DFT results

complex of one oxygen vacancy and 2 hydrogen atoms near the interface of SiO2 on the polar surfaces of Al0.25Ga0.75N, a-SiO2, 1.0 Å from interface 1 on metal-polar Al0.25Ga0.75N(0001)
functional: TASK
remark: one site in one model; the same calculation in HSE06 missed its lab check
Fermi level position above the Al0.25Ga0.75N VBM where the stable charge state changes between +2 and 0: 1.64 eV